Simulation summary

Calculations on CoNi5 (P-62m) (+1% biaxial strain in the (0001) plane) with PBEsol yield an out-of-plane strain normal to (0001) of -0.679 %.
Calculations on Ba2AsBr (R-3m) with PBEsol+D3(BJ) yield a heat of formation of -1.90 eV/atom.